Calculated properties

Calculations on the (0001) surface of MnAu3 (P63/mmc) (9.4 Å film) with r²SCAN (remark: not the ground state; doubtful) yield a N(E) within ~0.2 eV of EF of 0.453 states/eV per atom and a spin polarization near EF of 11.93 %. With PBEsol, we obtain for Cu-site Li (LiCu) in Al2CuCo (Fm-3m, #225) (sublattice concentration 1/8) a N(E) within ~0.4 eV of EF of 0.513 states/eV per atom. With r²SCAN, we obtain for Pb-site As (AsPb) in rock-salt PbTe (Fm-3m, #225) (sublattice concentration 1/16) a lattice constant a of 6.529 angstrom, a mean distance between the dopant and its 6 nearest neighbours of 3.156 angstrom and an atomic volume change ΔΩ/Ω0 of -0.400 %. Calculations on Ag2BrCl3 (Pm) with rVV10 (remark: without LO-TO splitting) yield a highest Γ-point phonon frequency of 233 cm⁻¹. Calculations on Ga-site Cd (CdGa) in GaZnIr2 (Fm-3m, #225) (sublattice concentration 1/8) with HSE06 yield a ΔE_sub of 2.36 eV. Calculations on a thin film exposing the (100) face of Cu8Pd (t_film ≈ 12 Å, surface ∥ parent {110}_cubic) with MS-PBEl (remark: doubtful) yield a N(E) within ~0.2 eV of EF of 0.335 states/eV per atom. Calculations on neutral Ta on the Nb site (TaNb) in W3NbTa2 (Cmmm, #65) (36-atom cell, μi = μi(pure element)) with r²SCAN yield a formation energy of -0.11 eV. Calculations on Al2Ag2SeS3 (C2, #5) with PBEsol yield an electron effective mass m* of 0.19 m₀. Calculations on the AlYN2 (010) surface (Pna21, #33) (film thickness 10.5 Å) with HSE06 yield an ionization potential (IP) of 4.50 eV. Calculations on a neutral Pd self-interstitial (Pd_i) in Sn3PdBa (I4mm, #107) (25-atom host supercell) with rev-vdW-DF2 yield a N(E) within ~0.4 eV of EF of 0.327 states/eV per atom. With PBEsol, we obtain for Ge15SbSi32 (P3m1, #156) a calculated occupied-unoccupied gap of 0.000 eV. Calculations on neutral Cu on the Al site (CuAl) (14-fold site) in Al2CuIr (Cmme, #67) (32-atom cell, μi = μi(pure element)) with r2SCAN+SOC yield a formation energy of 1.48 eV. Calculations on the (010) surface of Ir5Pt (Cmmm) (5.8 Å film) with HSE06 yield a calculated energy gap of 0.00 eV. Calculations on AgLaBaS3 (P21/m, #11) with vdW-DF2 yield a calculated Eg^dir of 1.640 eV. With r²SCAN, we obtain for Ga-site Ge (GeGa) in Ga2TiF8 (C2/m, #12) (sublattice concentration 1/6) a total spin moment per cell of 1 Bohr magnetons and a maximum local spin moment of 0.563 Bohr magnetons. Calculations on a neutral vacant Mg site (VMg) in Zn2CdMg2O5 (C2, #5) (30-atom host supercell) with BLYP yield a total spin moment per cell of 2 Bohr magnetons and a maximum local spin moment of 0.355 Bohr magnetons. With PET-OMAD-S (machine-learned potential), we obtain for GaAl3Ag4Mg4Ba4 (R3m, #160) a volume per atom of 28.3 A^3/atom. Calculations on Zn-site Pb (PbZn) in Zn2SiO4-II (sublattice concentration 1/8) with r²SCAN yield a ΔE_sub of 1.83 eV. Calculations on Fe4MoHf5 (P4/mmm, #123) with PET-OMat-S (machine-learned potential) yield a volume per atom of 16.0 A^3/atom. Calculations on a neutral Al-on-Cu antisite (next to 5 Al and 3 Ni) in Pt2NiCu2Al7 (Cm) (36-atom cell, from the pure elements) with r²SCAN yield a formation energy of 0.18 eV. With HSE06, we obtain for a neutral vacant Ge site (VGe) (next to 2 Ge) in PdLa3Ge3 (Imm2, #44) (35-atom cell, μi = μi(pure element)) (remark: doubtful: it includes the strain energy of another functional's geometry) a formation energy of 2.02 eV. Calculations on ZnAuZr2 (I4/mmm, #139) with r²SCAN yield a lattice constant a of 4.274 angstrom and a length of lattice vector c of 8.270 angstrom. With HSE06, we obtain for a neutral vacant Te site (VTe) (site 1 of 4) in Mo3TiTe8 (P-6m2, #187) (36-atom host supercell) a N(E) within ~0.4 eV of EF of 0.211 states/eV per atom. Calculations on a neutral vacant Ni site (VNi) (site 1 of 3) in Ni4IrLa2Sb3 (P-4m2, #115) (30-atom host supercell) with HSE06 yield a N(E) within ~0.4 eV of EF of 0.622 states/eV per atom.